DFT results

According to PW91, an atomically thin sheet of Ge$_2$N$_2$Te (remark: doubtful) has a density of states N(E) averaged over approximately E$_F$ ± 0.2 eV of 0.562 states/eV per atom.
According to DFT-PBEsol, BAlPSb in R3m (at 4 GPa) has a density of states N(E) averaged over approximately E$_F$ ± 0.2 eV of 0.310 states/eV per atom and a Fermi velocity averaged over the Fermi surface of 9.410 10⁵ m/s.
At the DFT-PBE level, the Co-Ag compound Co$_3$Ag in Pmmm shows a density of states N(E) averaged over approximately E$_F$ ± 0.2 eV of 1.089 states/eV per atom, a Fermi velocity averaged over the Fermi surface of 2.780 10⁵ m/s, a spin polarization ratio near the Fermi energy of -71.49 % and a maximum atom-resolved spin moment of 1.712 μ_B.
According to r2SCAN+rVV10, the Be-Ru-Pt compound Be$_2$RuPt in P4/mmm (+1.2% shear strain between [100] and [001]) has a density of states N(E) averaged over approximately E$_F$ ± 0.2 eV of 0.572 states/eV per atom and a Fermi velocity averaged over the Fermi surface of 5.164 10⁵ m/s.
According to DFT-PBEsol, LuOs$_3$B$_2$ (lutetium osmium boride) in P6/mmm (-0.8% biaxial strain in the (10-10) plane) has a density of states N(E) averaged over approximately E$_F$ ± 0.2 eV of 0.491 states/eV per atom, an E$_{strain}$ of 2.437 meV atom⁻¹ and a direction-averaged in-plane stress σ$_{ip}$ (positive for tension) of -3.768 GPa.
At the WC level, CaC2-type LaC$_2$ shows a density of states N(E) averaged over approximately E$_F$ ± 0.2 eV of 0.326 states/eV per atom and a Fermi velocity averaged over the Fermi surface of 7.584 10⁵ m/s.
At the AM05 level, CsNbSe3 in Pm-3m shows a density of states N(E) averaged over approximately E$_F$ ± 0.2 eV of 0.477 states/eV per atom.
At the r2SCAN+rVV10 level, Sb$_2$B$_3$N$_5$ in Fmm2 shows a density of states N(E) averaged over approximately E$_F$ ± 0.2 eV of 0.269 states/eV per atom.
According to revPBE, Ti$_5$C$_2$N$_3$ in C2/m has a density of states N(E) averaged over approximately E$_F$ ± 0.2 eV of 0.357 states/eV per atom.
According to DFT (r2SCAN), B2 RhMn has a density of states N(E) averaged over approximately E$_F$ ± 0.2 eV of 0.835 states/eV per atom, a Fermi velocity averaged over the Fermi surface of 4.005 10⁵ m/s, a spin polarization ratio near the Fermi energy of 67.47 % and a maximum atom-resolved spin moment of 3.720 μ_B. In the lab, RhMn (tetragonal CuAu (L1_0) type, P4/mmm) shows an ordered moment of 2.3 μB (for Mn, 77 K, neutron diffraction).
According to DFT (r2SCAN), CrTaN$_2$ (chromium tantalum nitride) in R$\bar{3}$m has a density of states N(E) averaged over approximately E$_F$ ± 0.2 eV of 0.489 states/eV per atom, a Fermi velocity averaged over the Fermi surface of 4.863 10⁵ m/s, a spin polarization ratio near the Fermi energy of 24.38 % and a maximum atom-resolved spin moment of 2.420 μ_B.
According to BLYP, shandite In$_2$Co$_3$S$_2$ (+0.75% shear strain between [0001] and [11-20]) has a density of states N(E) averaged over approximately E$_F$ ± 0.2 eV of 0.888 states/eV per atom, an E$_{strain}$ of 0.105 meV atom⁻¹ and a τ$_{shear}$ of 0.255 GPa.
At the DFT (r2SCAN) level, TiBiFe2O6 in R3, no. 146 shows a density of states N(E) averaged over approximately E$_F$ ± 0.2 eV of 0.707 states/eV per atom and a maximum atom-resolved spin moment of 3.628 μ_B.
According to LAK, ordered In$_{0.8}$Ga$_{0.2}$As$_{0.2}$Sb$_{0.8}$ in R$\bar{3}$m (at 1 GPa) has a density of states N(E) averaged over approximately E$_F$ ± 0.2 eV of 0.566 states/eV per atom.
According to PBE+D3(BJ), As$_2$OTe$_2$ in P4/nmm (at 2 GPa) (remark: doubtful) has a density of states N(E) averaged over approximately E$_F$ ± 0.2 eV of 0.142 states/eV per atom.
According to LDA (VWN)+SOC, WAs2 in I4/mmm has a density of states N(E) averaged over approximately E$_F$ ± 0.2 eV of 0.583 states/eV per atom.
According to LAK, PbTi$_2$SnSe$_6$ (lead titanium tin selenide) in P4/mmm (remark: doubtful) has a density of states N(E) averaged over approximately E$_F$ ± 0.2 eV of 0.325 states/eV per atom.
At the DFT (LDA) level, the Pt-Ni compound PtNi$_3$ in Pmmm shows a density of states N(E) averaged over approximately E$_F$ ± 0.2 eV of 1.658 states/eV per atom, a Fermi velocity averaged over the Fermi surface of 2.217 10⁵ m/s, a spin polarization ratio near the Fermi energy of -59.64 % and a maximum atom-resolved spin moment of 0.633 μ_B.
According to rSCAN, PbSi3C2Ge2 in P3m1 (at 6 GPa) has a density of states N(E) averaged over approximately E$_F$ ± 0.2 eV of 0.173 states/eV per atom.
According to rev-vdW-DF2, Sn$_4$P$_3$ (tin phosphide) in R$\bar{3}$m (+1.5% uniaxial strain along [11-20], other dimensions held) has a density of states N(E) averaged over approximately E$_F$ ± 0.2 eV of 0.322 states/eV per atom, an E$_{strain}$ of 1.826 meV atom⁻¹ and a uniaxial stress (+ tensile, − compressive) of 1.479 GPa.
At the WC level, Nb$_5$CN$_4$ in R$\bar{3}$m (at 6 GPa) shows a density of states N(E) averaged over approximately E$_F$ ± 0.2 eV of 0.414 states/eV per atom.
At the DFT-PBEsol level, NdAu2Si2 in I4/mmm, no. 139 (remark: not the ground state) shows a density of states N(E) averaged over approximately E$_F$ ± 0.2 eV of 1.198 states/eV per atom, a spin polarization ratio near the Fermi energy of 76.35 % and a maximum atom-resolved spin moment of 3.065 μ_B.
At the DFT (LDA) level, La$_2$RuAlO$_6$ (lanthanum ruthenium aluminum oxide) in I4/m (+1% biaxial strain in the (001) plane, other dimensions held) shows a density of states N(E) averaged over approximately E$_F$ ± 0.2 eV of 0.469 states/eV per atom, a spin polarization ratio near the Fermi energy of -70.53 % and a maximum atom-resolved spin moment of 0.693 μ_B.
According to PBE+D3(BJ), ScB$_3$N$_4$ in Imm2 (on the lattice of AlB3N4) has a density of states N(E) averaged over approximately E$_F$ ± 0.2 eV of 0.133 states/eV per atom.
According to DFT-PBEsol, SnPbNSb in P3m1 has a density of states N(E) averaged over approximately E$_F$ ± 0.2 eV of 0.319 states/eV per atom and a Fermi velocity averaged over the Fermi surface of 9.976 10⁵ m/s.
According to PBE+D3(BJ), BaSi2 in P6/mmm has a density of states N(E) averaged over approximately E$_F$ ± 0.2 eV of 0.582 states/eV per atom, a Fermi velocity averaged over the Fermi surface of 5.522 10⁵ m/s, a Hill shear modulus of 22.19 GPa, a Hill-averaged Young's modulus of 58.71 GPa, an elastic modulus C$_{11}$ of 73.46 GPa and an elastic modulus C$_{12}$ of 58.10 GPa.
At the DFT-PBE level, SnSiGe2 in P3m1 (-3% uniaxial strain along [11-20]) shows a density of states N(E) averaged over approximately E$_F$ ± 0.2 eV of 0.063 states/eV per atom.
At the DFT-PBE level, CoFe$_3$B$_4$ (cobalt iron boride) in Pm shows a density of states N(E) averaged over approximately E$_F$ ± 0.2 eV of 0.695 states/eV per atom, a spin polarization ratio near the Fermi energy of -71.72 % and a maximum atom-resolved spin moment of 1.293 μ_B.
According to DFT (r2SCAN), the Ti-Ni-Al compound TiNiAl$_2$ in I4/mmm (+4.5% uniaxial strain along [001], other dimensions held) has a density of states N(E) averaged over approximately E$_F$ ± 0.2 eV of 0.539 states/eV per atom, a Fermi velocity averaged over the Fermi surface of 3.430 10⁵ m/s, a spin polarization ratio near the Fermi energy of 29.07 % and a maximum atom-resolved spin moment of 1.165 μ_B.
At the DFT-PBEsol level, rutile RuO$_2$ shows a density of states N(E) averaged over approximately E$_F$ ± 0.2 eV of 0.592 states/eV per atom.
At the DFT-PBE level, hcp La in P6$_3$/mmc (+3% biaxial strain in the (0001) plane) (remark: doubtful) shows a density of states N(E) averaged over approximately E$_F$ ± 0.2 eV of 2.105 states/eV per atom and an E$_{strain}$ of 9.944 meV atom⁻¹.
At the DFT (LDA) level, an atomically thin sheet of MoSeTe (-1.5% biaxial strain in its plane) (remark: doubtful) shows a density of states N(E) averaged over approximately E$_F$ ± 0.2 eV of 0.199 states/eV per atom.